DFT results

[optB88-vdW//rev-vdW-DF2] the reaction CH3C(O)2CHC(CH2)O* → CH3C(O)2CC(CH2)O* + H* on Rh(211) (remark: not checked against measurements): reaction energy (each species adsorbed separately) = 0.06 eV
[PBEsol on HSE06 geometries] zinc-blende Si0.5Ge0.5 [F-43m, cubic], silicon interstitial (Si_i), an ordered alloy, charge -1, spin 1/2, about C1 symmetry, nucleus: Si with 4 Ge at 2.38 to 2.40 Å, 5.17 Å from the atom with the most spin, the lower in isotropic coupling's size of 2 such (remark: the state is in doubt; probably depends on the cell's size; the isotropic part lacks core polarization): isotropic ²⁹Si hyperfine coupling a = -40.7 MHz, axial ²⁹Si hyperfine coupling b (A∥ = a + 2b) = -0.45 MHz